{"compound": "Zr3N4", "space_group": "Fd-3m", "system": "electrons", "method": "HSE06 with spin–orbit coupling", "maximum power factor divided by relaxation time at 300 K [×10¹⁰ W/(m K² s)]": 5.4, "maximum power factor divided by relaxation time at 600 K [×10¹⁰ W/(m K² s)]": 15, "maximum power factor divided by relaxation time at 900 K [×10¹⁰ W/(m K² s)]": 27}
{"compound": "CsTlBr4", "space_group": "P212121", "method": "r2SCAN+rVV10 and r2SCAN", "frequency of the most intense IR-active phonon [cm^-1]": 185, "intensity of the strongest IR band [km/mol]": 46.2, "total integrated IR intensity [km/mol]": 334, "highest polar LO phonon frequency [cm^-1]": 210}
{"compound": "cubic double perovskite strontium aluminum niobate", "system": "p-type conduction", "method": "r2SCAN with spin–orbit coupling", "Seebeck coefficient at 300 K and a carrier concentration of 1e+18 cm⁻³ [μV/K]": 712, "Seebeck coefficient at 300 K and a carrier concentration of 1e+19 cm⁻³ [μV/K]": 514, "Seebeck coefficient at 300 K and a carrier concentration of 1e+20 cm⁻³ [μV/K]": 319, "Seebeck coefficient at 300 K and a carrier concentration of 1e+21 cm⁻³ [μV/K]": 145}
{"compound": "RuS2", "space_group": "Pnnm", "system": "at 600 K", "method": "r²SCAN", "κL [W/mK]": 16, "isotopically pure lattice thermal conductivity [W/mK]": 17, "lattice contribution to the thermal conductivity with 100 nm grains [W/mK]": 12, "phonon thermal diffusivity Dph [mm²/s]": 6.3, "volumetric heat capacity at constant volume [MJ/(m³ K)]": 2.57, "specific-heat-weighted anharmonic phonon linewidth in percent of frequency": 0.74}
{"compound": "Eu2O3", "space_group": "C2/m", "method": "r²SCAN", "phonon band center [cm^-1]": 259, "Debye characteristic temperature from the first moment of the phonon spectrum [K]": 498, "width of the widest forbidden frequency range between phonon bands [cm^-1]": 0, "ZPE [meV per atom]": 48.2, "constant-volume specific heat capacity at 298 K [J/g·K]": 0.304}
{"compound": "Ga3 Ir2 Ti3", "space_group": "P6̄2m", "method": "r²SCAN", "critical temperature Tc (Coulomb pseudopotential μ* = 0.10) [K]": 0.14, "critical temperature Tc (Coulomb pseudopotential μ* = 0.16) [K]": 0.00}
{"compound": "CuInS2", "space_group": "Pna21", "system": "electrons", "method": "HSE06 with spin–orbit coupling", "Seebeck coefficient at 900 K and a carrier concentration of 1e+18 cm⁻³ [μV/K]": -404, "Seebeck coefficient at 900 K and a carrier concentration of 1e+19 cm⁻³ [μV/K]": -216, "Seebeck coefficient at 900 K and a carrier concentration of 1e+20 cm⁻³ [μV/K]": -79}
{"compound": "Hf4TiC5", "space_group": "I4/m", "method": "r²SCAN", "density of states at the Fermi level with spin-orbit coupling [per eV per atom]": 0.13, "binding energy per atom relative to free atoms (SOC included) [eV/atom]": 7.71}
{"compound": "LuAsO4", "space_group": "I41/amd", "method": "r²SCAN", "ΔEf [eV/atom]": -2.58}
{"compound": "O6 Ru1 Sb1 Zn1", "space_group": "P4₂nm", "system": "at a temperature of 300 K", "method": "r²SCAN", "cubic anharmonic force as a percentage of the harmonic force at classical thermal displacements": 14, "percent of heat-carrying phonon scattering due to four-phonon processes": 6, "percentage of lattice thermal conductivity from wave-like tunnelling": 3}
{"compound": "Cs1 Cu3 S2", "space_group": "P3̄m1", "method": "r2SCAN and r2SCAN+rVV10", "εs": 6.5}
{"compound": "Na3Co2SbO6", "space_group": "C2/m", "method": "r2SCAN+U and HSE06", "εs": 8.6}
{"compound": "Bi2 Mg2 Sr1", "space_group": "P3̄m1", "method": "r2SCAN with spin–orbit coupling", "remark": "The undoped crystal's own electrons and holes change the coefficient by 10 μV/K or more up to 10¹⁸ per cm³ at 600 K and up to 10¹⁹ at 900 K, and the second set's often at heavier doping and lower temperature too. Those values hang on the gap, and on giving electrons and holes the same relaxation time. r2SCAN usually makes a gap too narrow. HSE06 gives these bands a gap of 0.50 eV", "intrinsic carrier density at 300 K [cm⁻³]": 9.4e+13, "intrinsic carrier density at 600 K [cm⁻³]": 1.2e+17, "intrinsic carrier density at 900 K [cm⁻³]": 1.7e+18}
{"compound": "Ca3 N3 Ta1", "space_group": "Cmcm", "system": "at a temperature of 600 K", "method": "r²SCAN", "median MFP of heat-carrying phonons [nm]": 14, "median phonon group velocity (heat-carrying modes) [km/s]": 3.1, "median heat-carrier lifetime [ps]": 4.2}
{"compound": "Ga8As7P", "space_group": "F-43m", "system": "holes", "method": "HSE06 with spin–orbit coupling", "peak relaxation-time-normalized power factor at 300 K with S at least 100 μV K⁻¹ in absolute value [×10¹⁰ W/(m K² s)]": 5.9, "peak relaxation-time-normalized power factor at 600 K with S at least 100 μV K⁻¹ in absolute value [×10¹⁰ W/(m K² s)]": 27}
{"compound": "HfCrSi", "space_group": "Pnma", "method": "r²SCAN", "root mean square displacement (RMSD) of Hf along the crystallographic a axis at 298 K [angstrom]": 0.059, "root-mean-square displacement of hafnium atoms along b at 298 K [angstrom]": 0.061, "rms displacement of Hf along c at 298 K [angstrom]": 0.059, "root mean square displacement (RMSD) of Cr along the crystallographic a axis at 298 K [angstrom]": 0.066, "root-mean-square displacement of chromium atoms along b at 298 K [angstrom]": 0.084, "rms displacement of Cr along c at 298 K [angstrom]": 0.060}
{"compound": "post-titanite CaGe₂O₅", "system": "CB electrons", "method": "HSE06 with spin–orbit coupling", "maximum power factor divided by relaxation time at 300 K [×10¹⁰ W/(m K² s)]": 2.4, "maximum power factor divided by relaxation time at 600 K [×10¹⁰ W/(m K² s)]": 6.6, "maximum power factor divided by relaxation time at 900 K [×10¹⁰ W/(m K² s)]": 12}
{"compound": "Ca1 K2 Mg1 Sb2", "space_group": "P4̄m2", "system": "at a temperature of 600 K", "method": "r2SCAN+rVV10", "κL ∥ a (within one 100 nm grain) [W/mK]": 1.0, "phonon thermal conductivity in the b direction inside one 100 nm grain [W/mK]": 1.0, "κL along c in a single 100 nm grain [W/mK]": 0.49}
{"compound": "HgZnS2", "space_group": "Pmc21", "method": "r²SCAN", "one-dimensional rms displacement of Hg atoms at 0 K [angstrom]": 0.045, "one-dimensional rms displacement of Zn atoms at 0 K [angstrom]": 0.050, "one-dimensional rms displacement of S atoms at 0 K [angstrom]": 0.052}
{"compound": "Pd1 Ru4 Sc5", "space_group": "P4/mmm", "method": "r²SCAN", "Drude plasma frequency [eV]": 5.5, "Fermi-surface rms of the electron group velocity [×10⁶ m/s]": 0.60, "N_↑(EF) + N_↓(EF) [per eV per atom]": 0.54, "dimensionless electron–phonon coupling (EPC) strength λ": 0.23, "transport electron-phonon coupling constant": 0.22, "λtr-weighted median phonon energy [meV]": 18}
{"compound": "Fe1 Ga1 La3 S7", "space_group": "P6₃", "method": "r2SCAN and HSE06", "εs": 17.9}
{"compound": "silver gallium telluride (AgGaTe₂)", "space_group": "P4̄m2", "method": "HSE06 with spin–orbit coupling", "S (undoped, 300 K) [μV/K]": -311, "S (undoped, 600 K) [μV/K]": -216, "S (undoped, 900 K) [μV/K]": -169}
{"compound": "La1 Mg2 N4 V1", "space_group": "Pmn2₁", "system": "at a temperature of 300 K", "method": "r²SCAN", "median MFP of heat-carrying phonons [nm]": 76, "median phonon group velocity (heat-carrying modes) [km/s]": 2.9, "median heat-carrier lifetime [ps]": 23}
{"compound": "famatinite Cu3SbS4", "space_group": "I-42m", "system": "at 300 K", "method": "r²SCAN", "κL [W/mK]": 6.7, "isotopically pure lattice thermal conductivity [W/mK]": 6.8, "lattice contribution to the thermal conductivity with 100 nm grains [W/mK]": 3.4, "phonon thermal diffusivity Dph [mm²/s]": 3.4, "volumetric heat capacity at constant volume [MJ/(m³ K)]": 1.97, "specific-heat-weighted anharmonic phonon linewidth in percent of frequency": 2.3, "measured": "thermal conductivity = 2.7 W/(m K) (famatinite, 300 K)"}
{"compound": "Br12 Co1 Sc7", "space_group": "R3̄", "system": "p-type conduction", "method": "r2SCAN with spin–orbit coupling", "remark": "The undoped crystal's own electrons and holes change the coefficient by 10 μV/K or more up to 10¹⁹ per cm³ at 300 K, up to 10²¹ at 600 K and up to 10²¹ at 900 K, and the second set's often at heavier doping and lower temperature too. Those values hang on the gap, and on giving electrons and holes the same relaxation time. r2SCAN usually makes a gap too narrow. HSE06 gives these bands a gap of 0.64 eV", "maximum power factor divided by relaxation time at 300 K [×10¹⁰ W/(m K² s)]": 11, "maximum power factor divided by relaxation time at 600 K [×10¹⁰ W/(m K² s)]": 10, "maximum power factor divided by relaxation time at 900 K [×10¹⁰ W/(m K² s)]": 7.1}
{"compound": "Mg31ZnO32", "space_group": "Pm-3m", "system": "at 300 K", "method": "r²SCAN", "median MFP of heat-carrying phonons [nm]": 220, "median phonon group velocity (heat-carrying modes) [km/s]": 6.2, "median heat-carrier lifetime [ps]": 38}
{"compound": "Ba1 O6 Te1 Ti1", "space_group": "P312", "method": "r²SCAN", "theoretical direct band gap [eV]": 2.96, "bandgap calculated with spin–orbit coupling (SOC) [eV]": 2.96}
{"compound": "As1 Cd1 Ge1 P1 Sn1", "space_group": "P1", "method": "r²SCAN", "V/N [Å³/atom]": 24.1}
{"compound": "K4 P2 Zn1", "space_group": "R3̄m", "method": "r2SCAN with spin–orbit coupling", "remark": "The undoped crystal's own electrons and holes change the coefficient by 10 μV/K or more up to 10¹⁸ per cm³ at 900 K, and the second set's often at heavier doping and lower temperature too. Those values hang on the gap, and on giving electrons and holes the same relaxation time. r2SCAN usually makes a gap too narrow. HSE06 gives these bands a gap of 1.69 eV", "σ/τ (undoped, 900 K) [×10¹⁸ per Ω m s]": 0.0033}
{"compound": "Al7BN8", "space_group": "Cm", "method": "r²SCAN", "lattice vibrational free energy at 50 K [meV per atom]": 102, "lattice vibrational free energy at 100 K [meV per atom]": 102, "lattice vibrational free energy at 200 K [meV per atom]": 99, "lattice vibrational free energy at 298 K [meV per atom]": 92, "lattice vibrational free energy at 600 K [meV per atom]": 41, "lattice vibrational free energy at 1000 K [meV per atom]": -77}
{"compound": "ScVO3", "space_group": "Pnma", "method": "r2SCAN+U", "pressure coefficient dω/dp of the highest optical phonon [cm-1/GPa]": 2.3, "mode Grüneisen parameter γ of the highest optical phonon": 0.65, "B0 [GPa]": 195}
{"compound": "Br3 Cd1 In1", "space_group": "Pnma", "method": "r2SCAN and r2SCAN+rVV10", "highest polar LO phonon frequency [cm^-1]": 173}